First-principles data

Within RPBE at r²SCAN's lattice, N on As's site next to a vacancy of As in zinc-blende GaAs (F-43m) (charge +1, C1 symmetry) (remark: the cell may be too small) is found to have a d_min(N–Ga) at the defect (64-atom host supercell, 1 k-point) of 1.980 Å.